DFT (r2SCAN) gives CrPt₅ (space group Cmmm, No. 65) a largest atomic magnetic moment of 2.99 Bohr magnetons, a saturation magnetic polarisation Js of 0.00 T, a magnitude of the spin polarisation P at the Fermi energy of 0.00 % and a ferromagnetic stabilization energy relative to the lowest competing magnetic order of -25 meV per magnetic atom.
r2SCAN+rVV10 predicts that Cr₃Au₅ (space group Cmmm, No. 65) has a largest atomic magnetic moment of 3.74 Bohr magnetons, a saturation magnetic polarisation Js of 0.42 T, a magnitude of the spin polarisation P at the Fermi energy of 18 % and a ferromagnetic stabilization energy relative to the lowest competing magnetic order of -305 meV per magnetic atom.